Simulation summary

RhCo₂Ni₂Al₅(101) slab (#123), film 5.6 angstroms in thickness; PBEsol; work function: 4.18 eV
Cs₂PtSSe (#44); SevenNet-0 (machine-learned potential); shear modulus (Hill average): 13.98 GPa; Young's modulus (Hill average): 36.26 GPa; Poisson's ratio (Hill average): 0.296